Q: What does PBEsol give for the neutral Vac_S defect (site 3 of 3) in a sheet of ordered WSe0.25S1.75 (36-atom supercell, referenced to the pure elements)?
A: The formation energy is 3.18 eV.

Task: estimate the PBE result for the neutral Mn_Ge defect in MnGeO3 (space group R3c, No. 161) (calculated in a cell of 40 atoms).
Answer: calculated gap between filled and empty levels 0.000 eV